Simulation summary

r2SCAN+rVV10 gives TiSe2 (R-3m) a resistivity times mean free path along worst axis of 412 ×10⁻¹⁶ Ω m².
r²SCAN predicts that AgGdMg<sub>3</sub>Pd<sub>2</sub>Y<sub>2</sub> (Amm2, orthorhombic) has a resistivity times mean free path along worst axis of 33.5 ×10⁻¹⁶ Ω m².
r²SCAN gives InSc<sub>3</sub>Sn<sub>2</sub> (C2/c, monoclinic) a resistivity times mean free path along worst axis of 34.8 ×10⁻¹⁶ Ω m².
r2SCAN+rVV10 predicts that GaBi (C2/m) has a resistivity times mean free path along worst axis of 17.9 ×10⁻¹⁶ Ω m².
r²SCAN predicts that Al<sub>2</sub>Pd<sub>4</sub>YZn (R-3m, rhombohedral) has a resistivity times mean free path along worst axis of 20.1 ×10⁻¹⁶ Ω m².
r²SCAN gives AlAu<sub>3</sub>Sn<sub>4</sub>Sr<sub>2</sub> (P-4m2, tetragonal) a resistivity times mean free path along worst axis of 86.4 ×10⁻¹⁶ Ω m².
r²SCAN predicts that AlPt<sub>2</sub>SrTi (I-4m2, tetragonal) has a resistivity times mean free path along worst axis of 32.4 ×10⁻¹⁶ Ω m².
r²SCAN predicts that Bi<sub>2</sub>MgO<sub>5</sub> (Cmcm, orthorhombic) has a resistivity times mean free path along worst axis of 312 ×10⁻¹⁶ Ω m².